First-principles data

PET-OMAD-S (machine-learned potential) predicts that thallium(I) hexafluorosilicate (No. 225) (under biaxial strain of -3% in the (111) plane) has a volume of 16.2 Å³ per atom.
PET-OMat-S (machine-learned potential) predicts that Ag5NiSn2 (Pm) (remark: without LO-TO splitting) has a highest zone-center phonon of 158 cm⁻¹.
DFT-r2SCAN gives Ta4InTe4Se4 (F-43m) a volume of 26.5 Å³ per atom.
DFT-PBEsol predicts that a sheet of Hf3VSe8 (remark: doubtful) has a work function of 5.25 eV.
DFT-PBEsol predicts that VHfNa₂O₄ (No. 123) has a volume of 10.2 Å³ per atom.
DFT-PBE gives RuGeS₄ (No. 65) (pressurized to 2.5 GPa) a volume of 18.4 Å³ per atom.
MACE-MPA-0 (machine-learned potential) gives FeRu (No. 8) a bulk modulus of 181 GPa.
DFT-PBE gives Ag₂Li₇N₃ (No. 166) a volume of 11.8 Å³ per atom.